DFT results

SCAN+rVV10 gives K2In2I5Br (P1) (remark: doubtful: it includes the strain energy of another functional's geometry) an enthalpy of mixing ΔH_mix from the R3 end members KInI3 and KInBr3 of 3.432 meV atom⁻¹. SevenNet-0 (machine-learned potential) predicts that intermetallic Nb5Co4Ru2Pt (Imm2) has a highest zone-center phonon frequency of the computed cell of 191.3 cm⁻¹. DFT (PBEsol) predicts that a thin (100)-oriented layer of intermetallic CaZnAl (film thickness ~9 Å, plane indexed on the ordered lattice, In replacing the outermost Al atoms) has a work function φ of 3.76 eV. DFT (PBEsol) gives a substitutional Zr impurity at the Co site in cobalt boride Co2B (I4/mcm) (1 of 16 replaced) an a-axis lattice constant of 4.976 Å, a unit-cell parameter c of 4.276 Å, a mean distance between the dopant and its 15 nearest neighbours of 2.550 Å and a volume change per atom of 5.274 %. DFT (r2SCAN) gives a La6CO5(0 1 0) slab (C2/m) (film thickness 16.4 Å) a surface energy γ of 1.11 J/m^2. r²SCAN+SOC predicts that a substitutional W impurity at the Si site in tantalum silicide TaSi2 (P3_112) (1 of 18 replaced) (remark: doubtful: it includes the strain energy of another functional's geometry) has an energy of substitution of 2.49 eV. vdW-DF3-opt2 predicts that a neutral Pt interstitial in scandium platinum zinc silicide Sc2Pt4ZnSi3 (P-4m2) (relative to the pure elements, supercell of 30 atoms) (remark: doubtful: it includes the strain energy of another functional's geometry) has a defect formation energy of 0.24 eV. HISS gives a sheet of Cu2MoBr6 an E_vac − E_CBM of 5.95 eV. SOGGA11 gives a substitutional Ge impurity at the C site in Nb2AlC MAX phase (1 of 8 replaced) (remark: doubtful: it includes the strain energy of another functional's geometry) an energy of substitution of 4.42 eV. DFT (LDA) gives a 2D sheet of GeO (Pca2_1) (1-layer-thick film) an electron effective mass of 0.97 mₑ. SCAN+rVV10 gives the (11-20) surface plane of rubidium potassium zinc phosphide RbKZn2P2 (P-3m1) (film thickness 10.1 Å) (remark: doubtful: it includes the strain energy of another functional's geometry) a surface energy γ of 0.62 J/m^2. HISS gives Nb5Si3 (P63/mcm) a density of states within about 0.4 eV of the Fermi energy of 0.461 states/eV per atom. DFT (r2SCAN) predicts that intermetallic YbNiGa (Pnma) has a cell volume per atom of 17.4 Å³/atom. DFT (r2SCAN) gives intermetallic Zr2ZnIn (P4/mmm) a cell volume per atom of 20.1 Å³/atom. r²SCAN+SOC predicts that intermetallic Ta3Mo (Immm) has a density of states within about 0.4 eV of the Fermi energy of 0.906 states/eV per atom. DFT (r2SCAN) gives a neutral Si antisite on the Pd site in CaPd2SiP (I4mm) (relative to the pure elements, supercell of 25 atoms) a defect formation energy of 1.84 eV. DFT (PBEsol) gives intermetallic RhCo6Ni (P4/mmm) a magnetic moment per atom of 1.37 μB per atom. MS-PBEl predicts that O substituting for S (3-fold site) in V4AlS8 (F-43m) (12.5% O) has a density of states within about 0.4 eV of the Fermi energy of 0.213 states/eV per atom, a spin polarization ratio near the Fermi energy of 3.81 %, a net spin magnetisation per cell of 4.998 μB and a maximum site-projected spin moment of 1.665 μB. DFT (PBEsol) predicts that intermetallic MgLaPd2 (R-3m) has a single-crystal elastic constant C13 of 58.30 GPa, a single-crystal elastic constant C33 of 101.2 GPa, a single-crystal elastic constant C44 of 30.66 GPa, a polycrystalline Poisson's ratio ν (Hill average) of 0.327, a longitudinal sound velocity v_l (polycrystalline) of 3.959 km s⁻¹ and a speed of sound (shear waves, polycrystal) of 2.008 km s⁻¹. r²SCAN+D3(BJ)-ATM predicts that a neutral O interstitial in rubidium mercury thallium chloride RbHgTlCl6 (P312) (relative to the pure elements, supercell of 27 atoms) has a defect formation energy of 0.69 eV. DD-RSH-CAM gives Cu substituting for Al in Ca4Al6O13 (I-43m) (1 in 12) a theoretical maximum gap around the Fermi energy of 6.327 eV and a theoretical energy separation between the highest filled and lowest empty states of 6.327 eV. HSE12s predicts that ordered GeSe0.75Te0.25 (P2_1/m) has a theoretical energy gap of 1.08 eV. DFT (PBEsol) predicts that an AlBN2(11-20) slab (R3m) (film thickness 8.5 Å) has an ionization energy of 5.06 eV. DFT (PBEsol) gives the (110) surface of SrLaAuGe (F-43m) (7.9 Å film) a work function φ of 3.13 eV. hybrid DFT (HSE06) gives a substitutional Al impurity at the Si site (site 7 of 10) in SnGeSi10 (Pmm2) (1 of 20 replaced) (remark: doubtful: it includes the strain energy of another functional's geometry) an energy of substitution of 0.90 eV. GW (G0W0 from r²SCAN) gives K2H2AlOF5 (Cmcm) a theoretical maximum gap around the Fermi energy of 10.23 eV and a theoretical energy separation between the highest filled and lowest empty states of 10.23 eV. DFT (LDA) gives the magnesium hafnium oxide MgHfO3 (R-3) an electron effective mass of 1.95 mₑ. vdW-DF3-opt1 predicts that Zn4SSeTe2 (R3m) has a theoretical maximum gap around the Fermi energy of 0.246 eV and a theoretical energy separation between the highest filled and lowest empty states of 0.246 eV. rVV10 gives Ti3MoS4Se2Te2 (Cm) a density of states within about 0.4 eV of the Fermi energy of 0.592 states/eV per atom, a spin polarization ratio near the Fermi energy of -0.08 %, a maximum site-projected spin moment of 0.692 μB and an enthalpy of mixing ΔH_mix from the Pm end members Mo2S2SeTe and Ti2S2SeTe of 34.02 meV atom⁻¹. PET-MAD-S 1.6 (machine-learned potential) gives a neutral Cu antisite on the Pt site in platinum copper germanide Pt2Cu5Ge (Pbam) (relative to the pure elements, supercell of 32 atoms) a defect formation energy of 0.97 eV. PET-OMat-S (machine-learned potential) predicts that a substitutional Au impurity at the Co site in intermetallic Ir3Co (Imm2) (1 of 9 replaced) has an energy of substitution of 1.24 eV. DFT (r2SCAN) gives Ge substituting for C (site 1 of 2) in Si6C (R3m) (1 in 8) an energy of substitution of -1.88 eV.